At the PBEsol level, Ti at the Σ7 (111) twist grain boundary in fcc Cu (0.86 solute atoms per nm²) (remark: the same calculation in r2SCAN missed its lab check) shows a minimum segregation energy over all sites, relative to the most stable bulk Cu site (negative if bound) of -0.21 eV.